{"formula": "Ba4Nb2TcO12", "sg": "R3m, rhombohedral", "xc": "r²SCAN", "electron effective mass [m_e]": 12.00}
{"formula": "RaGaSnH", "sg": "P3m1, trigonal", "xc": "HSE06", "calculated band gap [eV]": 0.69}
{"formula": "CoInF5", "sg": "C2/c, monoclinic", "xc": "r2SCAN+U", "calculated smallest direct band-gap energy Eg,dir [eV]": 2.94}
{"formula": "IrAgBi6", "sg": "C2/m, monoclinic", "case": "Mössbauer hyperfine parameters of 193Ir", "xc": "r2SCAN+rVV10", "isomer shift (IS) at the Ir site relative to Ir metal [mm/s]": -0.55}
{"formula": "MnFe", "sg": "Cm", "xc": "r²SCAN", "atomic volume [Å3/atom]": 12.7}
{"formula": "Sr2AgZnF8", "sg": "P-1, triclinic", "xc": "r²SCAN", "closest Zn–F contact distance [Å]": 1.96, "closest Ag–F contact distance [Å]": 2.09, "closest Sr–F contact distance [Å]": 2.46}
{"formula": "Rh2VIn", "sg": "P4/mmm, tetragonal", "xc": "r²SCAN", "elastic tensor component C11 [GPa]": 324, "elastic tensor component C12 [GPa]": 91.1, "elastic tensor component C13 [GPa]": 163, "elastic tensor component C33 [GPa]": 264, "elastic tensor component C44 [GPa]": 93.3, "elastic tensor component C66 [GPa]": 64.6}
{"formula": "Sr2NdCu2GaO7", "sg": "Ima2, orthorhombic", "xc": "r²SCAN", "elastic tensor component C11 [GPa]": 190, "elastic tensor component C12 [GPa]": 81.1, "elastic tensor component C13 [GPa]": 75.0, "elastic tensor component C22 [GPa]": 224, "elastic tensor component C23 [GPa]": 84.2, "elastic tensor component C33 [GPa]": 247}